LaCoPdP2 in P4/nmm, No. 129 | LDA (remark: doubtful: it includes the strain energy of another functional's geometry) | energy of formation -1.14 eV per atom
Ti2CrCo in Fm-3m, No. 225 | MACE-MPA-0 (machine-learned potential) | energy of formation -0.19 eV per atom
Y3Au4Ga2 in C2/m | HSE06 (remark: doubtful: it includes the strain energy of another functional's geometry) | energy of formation -0.88 eV per atom
HfTaNb in P3m1, No. 156 | r2SCAN+SOC (remark: doubtful: it includes the strain energy of another functional's geometry) | energy of formation 0.06 eV per atom
Sc2CrH6 in Fm-3m, No. 225 | LDA (remark: doubtful: it includes the strain energy of another functional's geometry) | energy of formation -0.72 eV per atom
MnRhNiAl in F-43m, No. 216 | PBEsol | energy of formation -0.49 eV per atom
Zn2Sn2PBi3 in C2, No. 5 | PBEsol | energy of formation 0.06 eV per atom
VMoNi12In2 in I4/mmm | PBEsol | energy of formation -0.16 eV per atom
MoRu3Si2 in P4/mmm | r2SCAN+rVV10 (remark: doubtful: it includes the strain energy of another functional's geometry) | energy of formation -0.47 eV per atom
Ca4Sn8Bi5Sb3 in Cm, No. 8 | PBEsol | energy of formation -0.35 eV per atom
Sc3CuO6 in P-1, No. 2 | MACE-MPA-0+D3(BJ) (machine-learned potential) | energy of formation -2.95 eV per atom
Ti2PtGe2 in P4/mbm, No. 127 | HSE06 | energy of formation -0.74 eV per atom
Rh5Sn in Cmmm, No. 65 | PBEsol | energy of formation -0.16 eV per atom
Y2CuAl3 in P3m1, No. 156 | r2SCAN+D3(BJ)-ATM | energy of formation -0.48 eV per atom
ilmenite-type magnesium metagermanate | HSE06 | energy of formation -2.20 eV per atom [experiment: MgGeO3 (phase not stated): formation enthalpy -1208.3 kJ/mol (298 K)]
Sc3Cu2Al in P4/mmm, No. 123 | r²SCAN | energy of formation -0.37 eV per atom
Sc2Pt2Ga3Al in Cm | PBEsol | energy of formation -0.94 eV per atom
Au3AgIn5 in I-4m2, No. 119 | r²SCAN | energy of formation -0.25 eV per atom
CsRbSnBr6 in F-43m, No. 216 | r2SCAN+SOC (remark: doubtful: it includes the strain energy of another functional's geometry) | energy of formation -1.55 eV per atom
Co2NiPd2Pt5Cu6 in P1, No. 1 | r²SCAN (remark: doubtful: the run may have ended in a false, metastable or unconverged electronic or spin state) | energy of formation -0.03 eV per atom
Ni2CuAg5Al2 in Pm, No. 6 | PBEsol | energy of formation 0.10 eV per atom
ordered Cd0.25Hg0.75S in P-43m, No. 215 | PBEsol | energy of formation -0.33 eV per atom
In3GaTeSe3 in Pm | r2SCAN+D3(BJ) | energy of formation -0.57 eV per atom
K2MgGeSe4 in I-42m, No. 121 | WC (remark: doubtful: it includes the strain energy of another functional's geometry) | energy of formation -1.01 eV per atom
Sc5Pt4Sn in P4/mmm, No. 123 | LDA (remark: doubtful: it includes the strain energy of another functional's geometry) | energy of formation -1.12 eV per atom
YNi2Zn4 in P42/mnm, No. 136 | optPBE-vdW (remark: doubtful: it includes the strain energy of another functional's geometry) | energy of formation -0.34 eV per atom
Ba2Cu4Zn5 in C2/m, No. 12 | BLYP (remark: doubtful: it includes the strain energy of another functional's geometry) | energy of formation -0.16 eV per atom
PtAg5 in P-62m, No. 189 | r²SCAN | energy of formation -0.01 eV per atom
AgAuSnS2Te in Cc, No. 9 | PET-OMAD-S+D3(BJ) (machine-learned potential) | energy of formation -0.13 eV per atom
Na2TaVSe4 in P-6m2, No. 187 | MACE-MPA-0 (machine-learned potential) | energy of formation -0.87 eV per atom
diindium pentatelluride (In2Te5) in C2/m, No. 12 | r2SCAN+D4 (remark: doubtful: it includes the strain energy of another functional's geometry) | energy of formation -0.31 eV per atom [experiment: In2Te5 (phase not stated): formation enthalpy -175.3 kJ/mol (298.15 K)]
Mg6STeSe4 in C2/m | PBEsol | energy of formation -1.20 eV per atom